At the ωB97X-D3(BJ) level, gaseous Sr(allyl) (name: (allyl)strontium) shows a stockholder (Hirshfeld) charge on Sr of 0.41 e, a net Hirshfeld charge on the allyl ligand of -0.41 e, a spin population (Hirshfeld) of the strontium atom of 0.94 and a Hirshfeld spin population on the allyl ligand of 0.06.
At the ωB97X-D3(BJ) level, gaseous SrI2 (name: strontium diiodide) shows a stockholder (Hirshfeld) charge on Sr of 0.84 e and a Hirshfeld (stockholder) charge of each I atom of -0.42 e.
According to ωB97X-D3(BJ), gaseous SrH2⁺ (doublet, rearranged, cation of: strontium dihydride) has a stockholder (Hirshfeld) charge on Sr of 0.92 e, a Hirshfeld (stockholder) charge of each H atom of 0.04 e, a spin population (Hirshfeld) of the strontium atom of 0.97 and a Hirshfeld spin on each H of 0.01.
According to ωB97X-D3(BJ), gaseous SrCp⁺ (singlet, cation of: (cyclopentadienyl)strontium) has a stockholder (Hirshfeld) charge on Sr of 1.20 e and a Hirshfeld fragment charge of Cp of -0.19 e.